Q: What does HSE give for Mg2PbSiPAs3 (P1)?
A: The computed Eg is 1.3 eV.

Task: estimate the GGA-PBEsol result for Cd2SnSSe2 (P3m1).
Answer: ΔHf -0.4 eV atom⁻¹

Q: What does MS-B86bl give for PbSi2Ge3 (P3m1)?
A: The ΔHf is 0.2 eV atom⁻¹.

Q: What does r²SCAN give for Y6PO12 (R-3)?
A: The cell volume per atom is 13 Å^3/atom.